Simulation summary

| Formula | Symmetry | Theory | Result |
|---|---|---|---|
| monoclinic Lu3ScC2F4 | No. 8 | HSE | calculated band gap 1.85 eV |
| hexagonal Nd2Ni2GeSi | No. 187 | r²SCAN+SOC | density of states within about 0.2 eV of the Fermi level 0.932 states/eV per atom; largest spin moment on one atom 2.773 μB; largest orbital moment on one atom, in size 0.605 μB |
| trigonal In2Ga4PBi5 | No. 156 | HSE | volume 31.9 Å³ per atom |
| orthorhombic InGa2Al3Sb6 | No. 25 | GGA-PBEsol | formation energy -0.10 eV per atom |